DFT results

Formula; Space group; System; measured; Method; Remark; Result
Ga2AsSb; P3m1; Ge substituting for Ga (next to 4 Sb), 1 in 16; -; r²SCAN; -; "a 4.179 Å; unit-cell parameter c 13.74 Å; mean dopant-site bond length (CN = 4) 2.665 Å; change in average atomic volume 0.449 %"
monoclinic MnMoF₅; C2/c, no. 15; neutral Mn vacancy defect, 28-atom simulation cell, with respect to the elemental phases; -; r²SCAN; doubtful: it includes the strain energy of another functional's geometry; formation energy E_f 3.2 eV
monoclinic Al₁₂Mo₃Ti; Cm, no. 8; -; -; optB88-vdW; doubtful: the average over energy may be far from the value at the Fermi level itself, and can even change the other way; D(E) averaged from about 0.4 eV below to about 0.4 eV above EF 0.389 states/eV per atom
cubic SnCuPtSc; F4̄3m, no. 216; -; -; LDA; -; calculated band gap 0.0 eV
YRh3Cu2; P6/mmm; La substituting for Y, 1 in 6; -; r²SCAN; -; substitution energy -0.1 eV
rhombohedral Zn₂Cd₅Te₇; R3m, no. 160; neutral Te interstitial, 42-atom simulation cell; -; HLE16; -; "calculated largest Eg near the Fermi energy 1.101 eV; calculated energy gap between occupied and unoccupied states 1.101 eV"
orthorhombic IrPTe; Pbca, no. 61; -; -; PET-MAD-S 1.6 (machine-learned potential); -; atomic volume 19 Å³/atom
FeSi2; Cmce; Ru substituting for Fe (site 1 of 2), 1 in 8; undoped FeSi2 (β, Cmce): band gap = 0.85 eV (direct); HSE06; -; "calculated largest Eg near the Fermi energy 1.643 eV; calculated energy gap between occupied and unoccupied states 1.643 eV"
Sc3RhIn3Sn2; P31m; -; -; r²SCAN; -; D(E) averaged from about 0.4 eV below to about 0.4 eV above EF 0.437 states/eV per atom
Cu5Al; P-62m; -; -; r²SCAN; -; atomic volume 12 Å³/atom
cubic GaAgMgCa; F4̄3m, no. 216; -; -; optPBE-vdW; -; D(E) averaged from about 0.4 eV below to about 0.4 eV above EF 0.450 states/eV per atom
MnFeCoPd; P4mm; (110) surface, 5.8 Å film; -; HSE06; -; calculated band gap 0.0 eV
orthorhombic BiAg₅Pd₆ (010); Cmmm, no. 65; 12.5 Å thin film; -; HSE06; doubtful: it includes the strain energy of another functional's geometry; γ_surf 1.0 J/m²
cubic AlIrV₆; Pm3̄, no. 200; -; -; LDA; -; D(E) averaged from about 0.4 eV below to about 0.4 eV above EF 1.015 states/eV per atom
SrMoO4; P21/c; (001) surface, 3.5 Å film; -; r²SCAN; -; valence band maximum below the vacuum level 7.5 eV
tetragonal In₅MgSe₈; I4̄m2, no. 119; neutral Se interstitial, 28-atom simulation cell; -; r²SCAN; -; D(E) averaged from about 0.4 eV below to about 0.4 eV above EF 0.082 states/eV per atom